Calculated properties

Compound & Space group & System & Functional & Remark & Result \\
\hline
rock salt Zn0.67Mg0.33O with Be on 8.33% of the cation sites & - & stress-free, one quasi-random Zn28Mg16Be4O48 cell & r2SCAN+rVV10 & not checked against measurements & unit-cell dimension a 4.221 angstrom \\
ilmenite AgBiO3 & - & geometry optimized at the r²SCAN level & HSE06 + Boltzmann transport with a constant relaxation time & the same calculation in r2SCAN missed its lab check on Hall coefficients for a constant mean free path; its Fermi surface is small, so slight doping could change this greatly; this method found a gap on its coarse mesh, which may be false & 295 K ordinary Hall coeff. (low field, B along a, − for electrons, + for holes) -4140 ×10⁻¹⁰ m³/C; low-field ordinary Hall coefficient R_H at 295 K for B ∥ c -4550 ×10⁻¹⁰ m³/C; ordinary Hall coefficient R_0 in the weak-field limit at 295 K, averaged over directions (negative for electron-like carriers) -4280 ×10⁻¹⁰ m³/C \\
MgO & Fm-3m & B on Mg's site next to interstitial H, charge 0, C3v symmetry, local vibrational mode: the 2nd highest of 4, a bend or wag of H across its bond to B, 2-fold degenerate & PBEsol at r2SCAN's lattice & - & harmonic vibrational frequency 1148 cm^-1 \\
reaction [Sn(OH)4(H2O)2] + C6H8O7 ⇌ [Sn(C6H6O7)(OH)2(H2O)2] + 2 H2O in aqueous solution & - & ligand, in any protonation state: citrate & PBE0-D3(BJ)/SMD//B3LYP-D4 with no outer waters & not checked against measurements, and ωB97M-V/SMD's mean absolute error on binding constants is 8.1 log units & decadic logarithm of K_eq at 25 °C 9.3 \\
SiMe3Cl adsorbed on Si(111), with one Cl on each top Si atom & - & molecularly adsorbed at 0.87 per nm² & rev-vdW-DF2//r2SCAN+rVV10 & not checked against measurements & adsorbate binding energy E_b (more negative = stronger binding) -0.30 eV \\
a-InGaZnO4 at a low density of 4.75 g/cm³ & - & In atom (bonded to 5 O; 3.41 Å from the defect) at interstitial H (charge -1; as H on metal; nearest metals Zn at 1.7 Å, In at 1.9 Å, In at 3.4 Å, Zn at 3.5 Å and Ga at 3.5 Å) & r2SCAN & not checked against measurements; a learned potential made the glass; usually not the lowest form at this charge; includes a lasting rearrangement of the glass; without the cell's charged background, about 0.2 eV higher per unit of positive charge; with the core hole its sign may differ & ΔE_B(In 1s, initial state) with respect to the pristine-film In average -0.35 eV; initial-state chemical shift of the In 1s XPS binding energy from the same atom's defect-free value 0.10 eV \\
Pca21-phase ZrO2 with tin on 6.25% of its cation sites and charge-uncompensated vacancies on 3.12% of its O sites & - & fully relaxed, one Zr30Sn2O62 SQS, uniform shift-across (SA) switching path through Pbcm, O passing through the cation planes & r2SCAN+rVV10 & - & average anion displacement relative to the cations 0.685 angstrom; Z* of an anion averaged over its travel -2.10 e \\
aqueous half-reaction [Cu(OH)4]⁻ + H2O + H⁺ + e⁻ ⇌ [Cu(OH)3(H2O)2]⁻ & - & - & r2SCAN-D4/SMD//B3LYP-D4 with 12 explicit outer waters & the method's mean absolute error on like measurements is 0.30 V & E°_red (vs. SHE) 1.28 V \\
clean TiN(100) surface & - & Si atom (in Cl3Si; bonded to 3 Cl, and to Ti of the surface) of reacted SiCl4 (split into Cl3Si (on Ti) and Cl (on Ti)), at a coverage of 0.86/nm² & RPBE ΔSCF on r2SCAN+rVV10 geometries & not checked against measurements; other products may be lower & ΔBE(Si 2p3/2) vs. Si bonded to 4 Cl in gas-phase SiCl4, after adding the work function Φ of the adsorbate-free surface -5.48 eV \\
ScRh3 & Pm-3m, #221 & monocrystalline, zero surface specularity, mean over crystallographic orientations & r2SCAN + a Boltzmann size-effect model & not checked against measurements; its bulk resistivity comes from a calculation that missed its lab check & thin-film resistivity at 295 K and 5 nm thickness 22.0 μΩ-cm; thin-film resistivity at 295 K and 10 nm thickness 18.1 μΩ-cm; thin-film resistivity at 295 K and 20 nm thickness 16.0 μΩ-cm; thin-film resistivity at 295 K and 50 nm thickness 14.8 μΩ-cm \\
amorphous SiO2 surface with an OH density of 4.1 nm⁻² & - & reaction O-H* + MoCl5 → O-MoCl4* + HCl at a full inhibitor layer of tris(dimethylamino)(methyl)silane (bound by SiMe(NMe2)3 + H* → SiC5H15N2* + C2H7N; 1.4 per nm²), 1.45 nm² slab cell, gas phase at 10 Pa & transition-state theory on r2SCAN+rVV10 & not checked against measurements; from a constrained structure, not a true saddle; one patch of a glass that a learned potential made; the adsorbed precursor is ionized, so this holds only at about one per cell; the slab has a lower form; with estimated vibrations & Arrhenius activation energy referenced to the adsorbed state at 400 °C 0.61 eV; lg(A/s⁻¹) for the forward reaction of the adsorbed reactant, T = 400 °C 12.2; lg(k/s⁻¹) for the reaction starting from the adsorbed state, 400 °C 7.6 \\
monoclinic Ga2O3 & - & N_{O}-C_{O}, most stable geometry for each charge state & r2SCAN & not checked against measurements & V_rel (q = +3, E_F = VBM) 9.2 Å^3; relaxation volume ΔV_rel of the +3 charge state, Fermi energy at the conduction band edge 30.8 Å^3; change in formation energy per unit tensile biaxial strain in the (001) plane for charge state +3 with the Fermi level at the valence band maximum -52 meV/%; first derivative of the defect formation energy with respect to tensile strain, [100] uniaxial stress, q = +3, Fermi level pinned at the top of the valence band 68 meV/% \\